Computed values

Calculations on an O atom (bonded to 1 In, 1 Ga and 2 Zn; 3.99 Å from the defect) at an O vacancy (charge +2; the missing O was bonded to 1 In, 1 Ga and 1 Zn; nearest metals Zn at 1.9 Å, In at 2.2 Å, Zn at 2.5 Å, Ga at 3.1 Å and Zn at 3.4 Å) in amorphous InGaZnO4 quenched at 270 K/ps with r2SCAN (remark: not checked against measurements; a learned potential made the glass; includes a lasting rearrangement of the glass; without the cell's charged background, about 0.2 eV higher per unit of positive charge; with the core hole its sign may differ) yield an initial-state oxygen 1s core-electron binding energy minus its mean value in the film without defects of 0.26 eV and an O 1s binding energy shift in the initial-state approximation, relative to the same atom without the defect of 0.37 eV.
Calculations on the etch step (*O)3Si(OH) + HF(g) + H2O(g) → (*O)2SiF(OH) + *OH + H2O(g) (HF breaking the Si-O back bond, with H2O as the proton's relay) on α-quartz SiO2(10-10) with 7.6 vicinal silanols per nm² (periodic slab with a lateral area of 1.31 nm²) with r²SCAN+rVV10 (remark: this method missed its lab check on barriers; a higher saddle may lie on the way) yield an E_act (adsorbed reactants → TS) of 1.90 eV, a transition-state energy relative to the separated reactants of 0.42 eV and a reverse activation barrier with respect to the adsorbed final state of 0.79 eV.
Calculations on BH(ads) on Pt(111) with r²SCAN+rVV10//rev-vdW-DF2 (remark: the same calculation in rev-vdW-DF2 missed its lab check) yield a formation energy referenced to gas-phase BH3 and H2 of -2.52 eV.
Calculations on a shorted capacitor of polar (Pca21) Hf0.5Zr0.5O2 (001) between O-ended IrO2(100) electrodes (8 cation planes thick, ordered alloy, rutile IrO2 strained to fit the film, abrupt single-domain model, polarization counted from cubic fluorite, with 1/2 O added for each outermost cation at its top interface, polarized toward the top interface, at the interface that the polarization points toward) with r²SCAN+rVV10 (remark: not checked against measurements; an electrode reconstructed; the film reconstructed here) yield an areal density of Zr(film)–Ir(electrode) contacts of 5.0 per nm², a shortest contact distance between film Zr and electrode Ir atoms of 3.10 Å and an average Zr(film)–Ir(electrode) contact distance of 3.27 Å.
Calculations on the H-transfer step from adsorbed N2H4 to the Rh(100) surface, N2H4* → NH2NH* + H* with optB88-vdW//rev-vdW-DF2 (remark: the same calculation in rev-vdW-DF2 missed its lab check) yield a forward barrier E_a,fwd, referenced to the adsorbed reactant of 0.82 eV and an E_a,app (from the gas-phase reactant) of -0.83 eV.
Calculations on an O atom (bonded to 1 Ga and 3 Zn; 3.50 Å from the defect) at interstitial H (charge +1; as a hydroxyl; nearest metals Zn at 2.5 Å, Ga at 2.7 Å, In at 2.8 Å, Zn at 3.0 Å and Zn at 3.1 Å) in amorphous In-Ga-Zn oxide (In:Ga:Zn = 1:3:6) with r2SCAN (remark: not checked against measurements; a learned potential made the glass; without the cell's charged background, about 0.2 eV higher per unit of positive charge; with the core hole its sign may differ) yield an initial-state oxygen 1s core-electron binding energy minus its mean value in the film without defects of -0.02 eV and an O 1s binding energy shift in the initial-state approximation, relative to the same atom without the defect of 0.05 eV.
With HSE06 on r²SCAN+rVV10 geometries, we obtain for polar orthorhombic (Pca21) HfO2 with Sc on 6.25% of the cation sites and compensating vacancies on 1.56% of the O sites (clamped to the polar phase's (111) plane at +2% biaxial strain, in its own lowest orientation, one quasi-random Hf30Sc2O63 cell) (remark: not checked against measurements) a relative energy with respect to the ferroelectric Pca2_1 film of 0.0 meV per formula unit.
Calculations on an isolated [001] wire in vacuum, 1.06 nm in diameter, of titanium monosilicide (TiSi) (Pnma) (modeled as a periodic Ti15Si15 cell of 30 atoms) with RPBE on rescaled r²SCAN geometries (remark: this method missed its lab check on elements' work functions) yield a work function of 4.06 eV.